Simulation summary

HSE06 ΔSCF on r2SCAN+rVV10 geometries run on (101)-oriented α-cristobalite SiO2 with a single-silanol surface concentration of 4.9 × 10¹⁴ cm⁻², surface O atom (bonded to Si, and to In of the adsorbate; accepting an H bond from O; 0.4 Å below the adsorbate-free surface's top heavy atom) beside the adsorbed product of the step O-InEt2* + O3 → O-InEt(OOOEt)* (earlier: InEt3 binds at O-H and loses Et as C2H6), coverage 0.61 per nm² (remark: its lab check passed, but had no case like this; the product may have lower forms) finished: core-level O 1s binding energy (from the vacuum level of the adsorbate-free surface, calibrated to one measured line) = 536.44 eV, core-level O 1s binding-energy shift (relative to the substrate's own line) = -1.52 eV
HSE06 ΔSCF on r2SCAN+rVV10 geometries run on hydroxylated m-HfO2(-111) slab with 2.3 singly coordinated and 2.3 bridge-bonded OH groups per nm² of surface, surface O atom (bonded to 3 Hf, and to W of the adsorbate; 1.3 Å below the adsorbate-free surface's top heavy atom) beside the adsorbed product of the step O-H* + W(NtBu)2(NMe2)2 → O-W(NtBu)2(NMe2)* + HNMe2, coverage 0.76 per nm² (remark: its lab check passed, but had no case like this; the product may have lower forms) finished: core-level O 1s binding energy (from the vacuum level of the adsorbate-free surface, calibrated to one measured line) = 535.17 eV, core-level O 1s binding-energy shift (relative to the substrate's own line) = -0.03 eV
HSE06 ΔSCF on r2SCAN+rVV10 geometries run on adsorbate-free Ge(100) with buckled Ge-Ge dimers in a p(2×2) arrangement, O atom (in OH; bonded to H, and to Ge of the surface) of the adsorbed product of the step H2O → OH* + H* (H2O dissociates at a bond to H), coverage 0.78 per nm² (remark: the product may have lower forms) finished: core-level O 1s binding energy (from the vacuum level of the adsorbate-free surface, calibrated to one measured line) = 536.00 eV